First-principles data

Task: estimate the DFT (r2SCAN) result for the (11-1) surface of Ba5Nb2O9(O2) (C2/c).
Answer: surface energy σ 0.8 J/m²